1. monoclinic C3 Cr1 Nb1 V1 W1 (Pm, monoclinic): HSEsol (remark: doubtful: it includes the strain energy of another functional's geometry) energy of mixing from WNbV2C3 and WNbCr2C3 in the R3m structure 80.52 meV/atom